[B2GP-PLYP-D3(BJ)//ωB97X-D3(BJ)] gas-phase dissociative ionization e⁻ + Mo(cod)(CO) → Mo(cod) + CO⁺ + 2 e⁻, cod: 1,5-cyclooctadiene (remark: not checked against measurements): thermochemical onset at 0 K = 15.83 eV
[PBE0-D3(BJ)//ωB97X-D3(BJ)] gas-phase dissociative electron attachment e⁻ + GeMe3I → GeMe2I + CH3⁻ (remark: not checked against measurements): thermochemical onset at 0 K = 3.31 eV
[B2GP-PLYP-D3(BJ)//ωB97X-D3(BJ)] the gas-phase dissociative ionization e⁻ + IrCp(OH2) → Ir(OH2)⁺ + Cp + 2 e⁻ (remark: not checked against measurements; includes a large, rough spin-orbit shift; a ground state's spin is unsure): thermochemical onset at 0 K = 10.93 eV
[CCSD(T)//ωB97X-D3(BJ)] reaction Mo(CO)(PF3)(g) + e⁻ → Mo(CO)(g) + PF3⁻(g) (remark: not checked against measurements; some of this molecule's thresholds have a large triples correction; a ground state's spin is unsure): thermochemical onset at 0 K = 2.04 eV
[ωB97M-V//ωB97X-D3(BJ)] dissociative electron attachment to gas-phase CuCl(N2) producing CuCl⁻ and N2 (remark: not checked against measurements): thermochemical onset at 0 K = -0.33 eV
[r²SCAN-D4//ωB97X-D3(BJ)] the gas-phase dissociative electron attachment e⁻ + ZnMe(iPr) → Zn(iPr)⁻ + CH3 (remark: not checked against measurements): thermochemical onset at 0 K = 2.07 eV
[B2GP-PLYP-D3(BJ)//ωB97X-D3(BJ)] gas-phase dissociative ionization e⁻ + SeMe(NHMe) → Se(NHMe)⁺ + CH3 + 2 e⁻ (remark: not checked against measurements): thermochemical onset at 0 K = 10.20 eV
[PBE0-D3(BJ)//ωB97X-D3(BJ)] gas-phase ion-pair formation e⁻ + BCl2(Me-amd) → BCl(Me-amd)⁺ + Cl⁻ + e⁻, Me-amd: N,N'-dimethylacetamidinato (remark: not checked against measurements): thermochemical onset at 0 K = 6.35 eV
[r²SCAN-D4//ωB97X-D3(BJ)] ion-pair production in the gas phase (e + SOF2 → SOF⁺ + F⁻ + e) (remark: not checked against measurements): thermochemical onset at 0 K = 10.62 eV
[ωB97M-V//ωB97X-D3(BJ)] gas-phase dissociative ionization e⁻ + TaF5(NMe3) → TaF4(NMe3)⁺ + F + 2 e⁻ (remark: not checked against measurements): thermochemical onset at 0 K = 12.38 eV
[r²SCAN-D4//ωB97X-D3(BJ)] the gas-phase dissociative electron attachment e⁻ + CoCl2(PH3) → CoCl(PH3) + Cl⁻ (remark: not checked against measurements): thermochemical onset at 0 K = -0.18 eV
[ωB97M-V//ωB97X-D3(BJ)] the gas-phase ion-pair formation e⁻ + SiCl(NH3) → SiCl⁻ + NH3⁺ + e⁻ (remark: not checked against measurements): thermochemical onset at 0 K = 9.84 eV